At the hybrid DFT (HSE06) level, the ordered In0.2Ga0.8P0.4Sb0.6 (11-20) surface (#160) (film 6.3 angstroms in thickness) (remark: doubtful: it includes the strain energy of another functional's geometry) shows a surface formation energy of 0.57 J/m2.

According to DFT (PBEsol), the (010) surface of RhNi3Si2 (Pmc21) (20.7 Å film) has a surface formation energy of 2.44 J/m2.

At the DFT (r2SCAN) level, the ordered W0.6Mo0.4 (010) surface (#69) (film 4.5 angstroms in thickness) shows a surface formation energy of 3.16 J/m2.

According to DFT (r2SCAN), the TaRu2Fe (110) surface (#225) (film 4.3 angstroms in thickness) has a surface formation energy of 2.61 J/m2.

According to TM, the (100) surface of NbMoN (P4/nmm) (10.8 Å film) (remark: doubtful: it includes the strain energy of another functional's geometry) has a surface formation energy of 3.47 J/m2.

According to DFT (r2SCAN), the NaAcPo2 (11-20) surface (#166) (film 4.8 angstroms in thickness) has a surface formation energy of 0.44 J/m2.

At the DFT (PBEsol) level, the (100) surface of Ge2STe (P21/m) (17.3 Å film) (remark: doubtful: the cells may differ in a second way, such as a distortion that only some of them made, so their differences needn't come from the stated change) shows a surface formation energy of 0.17 J/m2.

At the PET-MAD-S 1.6 (machine-learned potential) level, the Zr4NbN4 (100) surface (#87) (film 10.6 angstroms in thickness) shows a surface formation energy of 2.32 J/m2.

According to SevenNet-l3i5 (machine-learned potential), the HgP2 (100) surface (#33) (film 14.7 angstroms in thickness) has a surface formation energy of 0.18 J/m2.

At the sX-LDA level, the Mg3N2 (11-20) surface (#167) (film 10.8 angstroms in thickness) (remark: doubtful: it includes the strain energy of another functional's geometry) shows a surface formation energy of 1.81 J/m2.

At the hybrid DFT (HSE06) level, the KAcSeTe (11-20) surface (#160) (film 9.3 angstroms in thickness) shows a surface formation energy of 0.52 J/m2.

At the CHGNet 0.3.0 (machine-learned potential) level, the Bi2Se2Te (100) surface (#71) (film 10.6 angstroms in thickness) shows a surface formation energy of 0.19 J/m2.

According to SCAN+rVV10, the Ag4Cu3 (001) surface (#139) (film 12.6 angstroms in thickness) (remark: doubtful: it includes the strain energy of another functional's geometry) has a surface formation energy of 1.26 J/m2.

According to DFT (PBEsol), the EuH2 (010) surface (#62) (film 5.4 angstroms in thickness) has a surface formation energy of 0.85 J/m2.

At the MEAM (force field) level, the (0001) surface of CoNi (R-3m) (8.0 Å film) shows a surface formation energy of 1.57 J/m2.

According to DFT (PBEsol), the ordered Ta0.75Nb0.25P (100) surface (#44) (film 6.6 angstroms in thickness) has a surface formation energy of 2.76 J/m2.